We ran r2SCAN+rVV10 on triclinic C$_{11}$H$_{8}$O$_{4}$ (space group No. 2) and found that its electron effective mass m* is 4.00 m0.
When cubic lithium cesium molybdate is calculated with r²SCAN, the Cs 5p electron count per atom (filled states) is 6.0, the occupied Cs 5p band center relative to the valence band maximum is -6.14 eV, the Mo 4d electron count per atom (filled states) is 3.5, the occupied Mo 4d band center relative to the valence band maximum is -3.15 eV, the O 2p electron count per atom (filled states) is 4.9 and the occupied O 2p band center relative to the valence band maximum is -1.45 eV.